Simulation summary

Neutral V_Pt (site 1 of 2) in Hf1 Pt4 Se10 in P-3m1 (45-atom cell) was studied in r²SCAN+D3(BJ), where its mean outward displacement of first-shell atoms from the defect site equals -0.162 Å and its largest displacement magnitude among host-lattice atoms equals 0.604 Å.

Within hybrid DFT (HSE06), the (11-20) Ni1 Pt1 surface in P3m1 (8.0 Å film) is found to have a magnetic moment of 0.8 μB/atom.

the (11-20) Al1 C2 Nb4 P1 surface in P-6m2 (7.9 Å film) was studied in DFT (LDA), where its density of states within about 0.2 eV of the Fermi energy equals 0.702 states/eV per atom.

Ga_Si (site 3 of 3) in Mn1 Pt3 Si4 Sr2 in P-4m2 (12.5% Ga) was studied in DFT (r2SCAN), where its density of states within about 0.4 eV of the Fermi energy equals 0.433 states/eV per atom, its degree of spin polarisation around E_F equals 0.54 %, its total spin moment m_s of the cell equals 6.514 μB and its largest on-site spin moment equals 3.545 μB.